{"formula": "Ca6Pt5", "sg": "No. 71", "xc": "r²SCAN", "states at the Fermi level [per eV per atom]": 0.28}
{"formula": "Sc6Sn2B", "sg": "No. 225", "xc": "r²SCAN", "states at the Fermi level [per eV per atom]": 0.61}
{"formula": "Sc2Ru5B2As", "sg": "No. 127", "xc": "r²SCAN", "states at the Fermi level [per eV per atom]": 0.54}
{"formula": "La5Ir2Zn5", "sg": "No. 12", "xc": "r²SCAN", "states at the Fermi level [per eV per atom]": 0.88}
{"formula": "Ca3Ni4As4", "sg": "Immm", "xc": "r²SCAN", "states at the Fermi level [per eV per atom]": 0.53}
{"formula": "LaMgIn5", "sg": "No. 123", "xc": "r²SCAN", "states at the Fermi level [per eV per atom]": 0.36}
{"formula": "Sm5Ir3", "sg": "P4/ncc", "xc": "r²SCAN", "states at the Fermi level [per eV per atom]": 0.66}
{"formula": "ZnGaSn2", "sg": "No. 160", "xc": "r²SCAN", "states at the Fermi level [per eV per atom]": 0.30}